Computed values

bare NiAl (110) substrate, surface Al atom (bonded to 6 Ni and 3 Al, and to O of the adsorbate; level with the adsorbate-free surface's top heavy atom; one of 2 alike) beside reacted acetic acid (split into C2H3O (on Al and Ni) and OH (on Al and Ni)), adsorption density 1.08 nm⁻² / r2SCAN ΔSCF on r2SCAN+rVV10 geometries (remark: its lab check passed, but had no case like this; other products may be lower) / Al 2p3/2 binding energy shift relative to the substrate peak 0.42 eV / Al 2p3/2 CLS in the initial-state approximation, relative to the substrate peak 0.38 eV / core-hole screening contribution to the Al 2p3/2 BE shift relative to the substrate signal 0.04 eV
bare, unpassivated (0001) surface of the α polymorph of Al₂O₃, surface Al atom (bonded to 6 O; 0.7 Å below the adsorbate-free surface's top heavy atom) beside reacted SiH3Cl (split into SiH3 (on O) and Cl (on Al)), adsorption density 0.73 nm⁻² / r2SCAN ΔSCF on r2SCAN+rVV10 geometries (remark: its lab check passed, but had no case like this; other products may be lower) / Al 2p3/2 binding energy shift relative to the substrate peak 0.06 eV / Al 2p3/2 CLS in the initial-state approximation, relative to the substrate peak -0.08 eV / core-hole screening contribution to the Al 2p3/2 BE shift relative to the substrate signal 0.14 eV
bare RuAl(110), surface Al atom (bonded to 6 Ru and 2 Al, and to F of the adsorbate; level with the adsorbate-free surface's top heavy atom; one of 2 alike) beside reacted F2 (split into 2 × F (on Al and Ru)), coverage 1.00 per nm² / PBEsol ΔSCF on r2SCAN+rVV10 geometries (remark: its lab check passed, but had no case like this; other products may be lower) / Al 2p3/2 binding energy shift relative to the substrate peak 0.66 eV
AlN(0001), with three F for every four top Al atoms, Al atom (in AlCl2; bonded to 2 Cl, and to 2 F of the surface) of reacted AlCl3 (split into AlCl2 (on Al and F) and Cl (on Al)), coverage 1.00 per nm² / PBEsol ΔSCF on r2SCAN+rVV10 geometries (remark: its lab check passed, but had no case like this; the slab has an unscreened polarization field; the slab's own field lowers the top's lines by roughly 0.55 eV against the substrate's; other products may be lower) / Al 2p3/2 binding energy shift relative to the substrate peak 2.40 eV
amorphous SiO₂ with 4.1 Si-CH₃ groups/nm², Al atom (bonded to 3 C, and to O of the surface) of intact adsorbed AlMe3, adsorption density 0.69 nm⁻² / HSE06 ΔSCF on r2SCAN+rVV10 geometries (remark: not checked against measurements; one small patch, and a learned potential made the glass; at best metastable, as a reacted form is lower) / Al 2p3/2 XPS binding energy relative to that of Al with 3 C neighbours in trimethylaluminium vapour -2.07 eV